First-principles data

crystal & space group & method & bulk resistivity at room temperature [μΩ·cm] \\
\hline
BiThPo & I4/mmm & PBEsol & 33.0 \\
Heusler Ni2HfAl & Fm-3m & r2SCAN & 36.4 \\
PtCaSi3 & I4mm & r2SCAN & 23.6 \\
RuTc2Ta2Zr & Cmmm & r2SCAN & 5.4 \\